Simulation summary

- AsP3 (R3m), Si substituting for As (SiAs), substitution level 1/16: r²SCAN+D3(BJ) DOS near E_F (about ±0.4 eV) 0.140 states/eV per atom
- 1T-NbS2, Bi substituting for S (BiS), substitution level 1/18: rVV10 substitutional energy 2.1 eV
- RhPdAs (P4/nmm), (100) surface plane, 7.7 Å thick: r2SCAN DOS near E_F (about ±0.2 eV) 0.480 states/eV per atom
- Au3Ag2 (I4/mmm), neutral Ag antisite on the Au site (AgAu) (next to 8 Ag and 4 Au), 25-site supercell, μ_Ag at the Ag-rich limit: HSE06 (remark: doubtful: it includes the strain energy of another functional's geometry) formation energy E_f 0.0 eV
- Sr3PtAlIn2Sn2 (Amm2): TPSS DOS near E_F (about ±0.4 eV) 0.450 states/eV per atom
- Ru2RhPt (P4mm), neutral Ru vacancy (next to 4 Rh and 8 Ru), 32-atom cell, from the pure elements: PET-OMAD-S (machine-learned potential) formation energy E_f 2.7 eV
- AgAlSnSe4 (Imma), Br substituting for Se (next to 1 Ag, 2 Al and 1 Sn), 1 in 16: BEEF-vdW substitutional energy -0.6 eV
- Ru2CoCuAl2 (P4/mmm), (110) surface plane, 8.2 Å thick: SG4 (remark: doubtful: it includes the strain energy of another functional's geometry) surface energy σ 2.4 J/m^2
- Cd2HgSSe2 (Cmc2_1), (100) surface plane, 12.8 Å thick: HISS+SOC electron affinity (EA) 4.3 eV
- Ag2Cr3TaS8 (P2/m), neutral S vacancy (VS) (next to 2 Ag and 3 Cr), 28-atom host supercell, chemical potentials taken from the elemental phases: PBEsol (remark: not the ground state) formation energy E_f 1.9 eV
- La2FePdO6 (R-3), (11-20) surface plane, 11.3 Å thick: PBEsol (remark: not the ground state) electron affinity (EA) 4.9 eV
- Ba6Cu3Al2Ga19 (P1), close pair: r2SCAN (remark: doubtful) DOS near E_F (about ±0.4 eV) 0.332 states/eV per atom
- TiMoSe3Te (P3m1), As substituting for Se (AsSe) (site 2 of 3), substitution level 1/12: r2SCAN DOS near E_F (about ±0.4 eV) 0.445 states/eV per atom
- CuCdAlS3 (Cm), (010) surface plane, 7.6 Å thick: HISS electron affinity (EA) 3.4 eV
- β-Ga2O3 (C2/m), Ta substituting for Ga (TaGa) (4-fold site), substitution level 1/16: LDA (remark: doubtful: the moment doesn't fit the electron count, so bands are partly filled on this k-mesh) total spin moment per cell 0.875 Bohr magnetons, highest spin moment of any atom 0.552 Bohr magnetons
- CoAl (P213): EAM (force field) cell volume per atom 14 Å³ per atom